When LiCuNbBr₇ (C2) (gap: HSE06, wavelength: 589, thickness: 500) is calculated with r²SCAN+rVV10, the computed Kane energy of the transition across the least direct gap is 0.01 eV.
When LaAl(BO₃)₂ (R3̄) (gap: HSE06, wavelength: 589, thickness: 500) is calculated with r2SCAN meta-GGA, the computed Kane energy of the transition across the least direct gap is 0.01 eV.
We ran r2SCAN meta-GGA on BiO₂ (C2/c) (gap: HSE06, wavelength: 589, thickness: 500) and found that its computed Kane energy of the transition across the least direct gap is 0.10 eV.
We ran r2SCAN meta-GGA on CuSi₂P₃ (Cc) (gap: HSE06, wavelength: 589, thickness: 500) and found that its computed Kane energy of the transition across the least direct gap is 0.00 eV.